DFT results

According to DD-r2SCANH, TlKS2 (No. 140) has a theoretical bandgap of 2.81 eV.
At the HSE06 level, MgScPtCu (F-43m) shows a theoretical bandgap of 0.00 eV.
According to LDA, Hf2PbSrO6 (No. 44) has a theoretical bandgap of 3.36 eV.
At the DD-RSH-CAM level, ordered AlAs0.8Sb0.2 (No. 119) shows a theoretical bandgap of 1.84 eV.